First-principles data

HSE06 predicts that AlHfZr₆ (P-6m2, #187) (constrained to the Ti₆HfAl lattice) has a density of states within about 0.2 eV of the Fermi energy of 0.476 states/eV per atom. HSE06 gives Ag₂InSb (R-3m, #166) (remark: doubtful: it relaxed to a cell whose proportions differ from the given one's by over 8%) a density of states within about 0.2 eV of the Fermi energy of 0.293 states/eV per atom and a mean magnitude of the group velocity on the Fermi surface of 8.884 10⁵ m/s. LDA (VWN) gives ZnTaN2 (P4/mmm) (on the lattice of MgTaN2) a density of states within about 0.2 eV of the Fermi energy of 0.204 states/eV per atom and a mean magnitude of the group velocity on the Fermi surface of 8.215 10⁵ m/s. r2SCAN+SOC predicts that TiPtTe₃S (P3m1, #156) (constrained to the PtPdTe₃S lattice) has a density of states within about 0.2 eV of the Fermi energy of 0.588 states/eV per atom, a maximum local spin moment of 0.439 μB and a largest orbital moment magnitude on any atom of 0.009 μB. HSE06 gives TaNbAsP (Pmm2) a density of states within about 0.2 eV of the Fermi energy of 0.067 states/eV per atom. MS2 gives iron disilicide (Fm-3m, #225) a density of states within about 0.2 eV of the Fermi energy of 0.902 states/eV per atom and a mean magnitude of the group velocity on the Fermi surface of 4.101 10⁵ m/s. MS-PBEl predicts that Hf₄N (Pm-3m, #221) has a density of states within about 0.2 eV of the Fermi energy of 0.847 states/eV per atom. r2SCAN+SOC gives Mg3Ti2 (R-3m) a density of states within about 0.2 eV of the Fermi energy of 0.653 states/eV per atom.